{"compound": "thermal atomic layer deposition of Ir on Ir(100) using Ir(CH₂CHCH₂)₃, O₃ and H₂, pulsed in that order", "system": "doses: 10 Pa for 2 s then 100 Pa for 10 s then 100 Pa for 10 s, with 5 s purges", "method": "a mean-field microkinetic model on rev-vdW-DF2 (worse than guessing on published processes)", "remark": "this model missed its lab check; the model has no sink for the precursor's carbon, so any that stays limits growth; self-limited growth; the cycles swing, perhaps falsely, and their mean is taken", "net areal density of Ir atoms added per cycle at 100 °C [atoms/nm²]": 0.77}